AsBrCa3Cl2 in P4/mmm / GAM / volume per atom 29.2 Å³ per atom
In3Al3Sb2As4 in P3m1 / DFT (r2SCAN) / volume per atom 27.8 Å³ per atom
Heusler AlRu2Ta in Fm-3m / PET-OMAD-S (machine-learned potential) / volume per atom 14.3 Å³ per atom
FePdRhGe in F-43m / DFT (PBEsol) / volume per atom 13.6 Å³ per atom